DFT results

| compound | system | method | shortest F_ads–Hf_surf bond distance [Å] | largest-magnitude change in C-F bond length on adsorption (signed) [Å] | largest-magnitude change in C-H bond length on adsorption (signed) [Å] |
|---|---|---|---|---|---|
| CH3F adsorbed on the hydroxylated monoclinic HfO2 (-111) surface (2.3 terminal OH/nm² and 2.3 bridging OH/nm²) | associative (non-dissociative) adsorption at 0.76 nm⁻² | r2SCAN+rVV10 | 2.33 | 0.049 | -0.004 |